{"compound": "CdZnSe2", "space_group": "R3m", "system": "holes", "method": "HSE06 + SOC", "thermopower S with 1e+18 carriers/cm³ at 600 K [μV K⁻¹]": 568, "thermopower S with 1e+19 carriers/cm³ at 600 K [μV K⁻¹]": 374, "thermopower S with 1e+20 carriers/cm³ at 600 K [μV K⁻¹]": 205, "thermopower S with 1e+21 carriers/cm³ at 600 K [μV K⁻¹]": 82}
{"compound": "CuNb13O33 (copper niobium oxide)", "space_group": "C2/m, no. 12", "system": "electrons as charge carriers", "method": "HSE06 + SOC", "thermopower S with 1e+18 carriers/cm³ at 600 K [μV K⁻¹]": -568, "thermopower S with 1e+19 carriers/cm³ at 600 K [μV K⁻¹]": -370, "thermopower S with 1e+20 carriers/cm³ at 600 K [μV K⁻¹]": -171, "thermopower S with 1e+21 carriers/cm³ at 600 K [μV K⁻¹]": -46}
{"compound": "Ag3AsSe4", "space_group": "I-42m, no. 121", "system": "electrons as charge carriers", "method": "HSE06 + SOC", "thermopower S with 1e+18 carriers/cm³ at 600 K [μV K⁻¹]": -294, "thermopower S with 1e+19 carriers/cm³ at 600 K [μV K⁻¹]": -134, "thermopower S with 1e+20 carriers/cm³ at 600 K [μV K⁻¹]": -95}
{"compound": "ZnRh2Se4 (zinc rhodium selenide)", "space_group": "Fd-3m, no. 227", "system": "p-type conduction", "method": "HSE06 + SOC", "thermopower S with 1e+18 carriers/cm³ at 600 K [μV K⁻¹]": 762, "thermopower S with 1e+19 carriers/cm³ at 600 K [μV K⁻¹]": 564, "thermopower S with 1e+20 carriers/cm³ at 600 K [μV K⁻¹]": 365, "thermopower S with 1e+21 carriers/cm³ at 600 K [μV K⁻¹]": 161}